Calculated properties

Crystal & Symmetry & Method & Plasma frequency [eV] & Rms Fermi velocity [×10⁵ m/s] & Resistivity times mean free path [×10⁻¹⁶ Ω m²] & Lowest plasma frequency [eV] & Highest plasma frequency [eV] & Resistivity times mean free path along best axis [×10⁻¹⁶ Ω m²] \\
\hline
EuAlSn & P6$_{3}$/mmc & r2SCAN & 1.84 & 4.27 & 67.4 & 1.40 & 2.02 & 55.9 \\
NiPd3Cu6 & P21/m & r2SCAN & 4.47 & 5.75 & 15.0 & 4.19 & 4.78 & 13.9 \\
CaPtAs & I4$_{1}$md & r2SCAN & 3.14 & 4.71 & 24.6 & 2.07 & 3.55 & 19.5 \\
Ca$_{2}$Ir$_{2}$Ga$_{3}$ & C2/m & r2SCAN & 3.52 & 4.83 & 20.6 & 2.63 & 4.32 & 14.6 \\
Sc2Ni2Sn & Cmmm & r2SCAN & 4.74 & 5.13 & 11.9 & 3.13 & 5.59 & 9.54 \\
Ca$_{2}$Cu$_{6}$Sb$_{5}$ & I4/mmm & r2SCAN & 3.12 & 5.97 & 32.4 & 2.69 & 3.32 & 29.6 \\
Sr3Rh2Sb4 & C2/m & r2SCAN+rVV10 & 2.35 & 3.61 & 35.0 & 1.06 & 3.22 & 18.8 \\
BaCu$_{2}$Sn & R$\bar{3}$m & r2SCAN & 4.18 & 7.11 & 21.2 & 2.52 & 4.80 & 16.9 \\